First-principles data

When Ag2InGaO4 (silver indium gallium oxide) (P-3m1, trigonal) is calculated with r2SCAN, the electron density-of-states effective mass is 0.33 m_0, the valence-band DOS effective mass is 9.86 m_0, the smallest vertical gap to the next band up among states near the conduction band edge is 1.53 eV, the minimum directional electron effective mass is 0.26 m_0, the heaviest principal electron mass is 0.39 m_0 and the energy of the lowest opposite-spin conduction state above the conduction band minimum is 0.00 eV.
When spinel In2CdO4 is calculated with r²SCAN+rVV10, the electron density-of-states effective mass is 0.20 m_0, the valence-band DOS effective mass is 26.53 m_0, the smallest vertical gap to the next band up among states near the conduction band edge is 4.20 eV, the minimum directional electron effective mass is 0.21 m_0, the heaviest principal electron mass is 0.21 m_0 and the energy of the lowest opposite-spin conduction state above the conduction band minimum is 0.00 eV.
We ran r²SCAN+rVV10 on alpha-CsSO2F (Pnma, orthorhombic) and found that its electron density-of-states effective mass is 8.92 m_0, its valence-band DOS effective mass is 8.15 m_0, its smallest vertical gap to the next band up among states near the conduction band edge is 0.00 eV, its minimum directional electron effective mass is 2.24 m_0, its heaviest principal electron mass is 11.67 m_0 and its energy of the lowest opposite-spin conduction state above the conduction band minimum is 0.00 eV.
We ran r²SCAN+rVV10 on orthorhombic LaScO3 (Pnma) and found that its electron density-of-states effective mass is 1.40 m_0, its valence-band DOS effective mass is 4.00 m_0, its smallest vertical gap to the next band up among states near the conduction band edge is 0.24 eV, its minimum directional electron effective mass is 1.23 m_0, its heaviest principal electron mass is 2.23 m_0 and its energy of the lowest opposite-spin conduction state above the conduction band minimum is 0.00 eV.